Calculated properties

film of Pt(100) [Fm-3m] on CuBS2(110) [I-42d] by r²SCAN+rVV10 with HSE06 band edges (remark: this method failed a lab check: a barrier's change between two metals on one substrate) → Ec − EF at the interface 1.58 eV, EF − Ev at the interface 1.15 eV
MoS2(0001) [P63/mmc] on NaMgF3(010) [Pnma] by r²SCAN+rVV10 → separation work 0.328 J m-2, shortest film–substrate distance 2.94 Å, interfacial dipole shift 0.0196 eV
Pm-3m RbAu(110) on P63/mmc WSe2(0001) by r²SCAN+rVV10 → separation work 0.379 J m-2, shortest film–substrate distance 3.41 Å, interfacial dipole shift -0.677 eV
interface of Al0.125Ga0.875As0.8125Sb0.1875 with InxGa1−xAs (x = 0.1875), coherently strained to (001)-oriented GaAs by HSE06 + SOC → ΔEc (In0.1875Ga0.8125As relative to Al0.125Ga0.875As0.8125Sb0.1875) -0.313 eV, ΔEv (Al0.125Ga0.875As0.8125Sb0.1875 relative to In0.1875Ga0.8125As) 0.146 eV, calculated Eg(Al0.125Ga0.875As0.8125Sb0.1875) 1.20 eV, calculated Eg(In0.1875Ga0.8125As) 1.03 eV
VTc(110) [Pm-3m] on AgAlO2(10-10) [P63/mmc] by r²SCAN+rVV10 (remark: this method failed a lab check: work of separation) → separation work 2.67 J m-2
I41/amd Sn(101) on Pm-3n V3Sb(111) by r²SCAN+rVV10 → separation work 2.71 J m-2, shortest film–substrate distance 2.66 Å, contact potential across the interface 0.211 eV
F-43m CuI(110) on P63/mmc MoSe2(0001), fit 2 by r²SCAN+rVV10 → separation work 0.212 J m-2, shortest film–substrate distance 3.73 Å, interfacial dipole shift -0.167 eV
I4/mmm Ba2PbO4(001) on F-43m InP(110), fit 2 by r²SCAN+rVV10 → separation work 0.841 J m-2, shortest film–substrate distance 1.60 Å, interfacial dipole shift -2.38 eV